Simulation summary

LiAsN2 (I-42d, no. 122) | HSE | calculated minimum direct band gap: 5.08 eV | calculated band-gap energy (incl. SOC): 5.07 eV
Cu3PSe2S2 (Pc, no. 7) | DD-RSH-CAM with spin-orbit coupling | calculated DD-RSH-CAM Eg(min. direct) − Eg(fundamental): 0.18 eV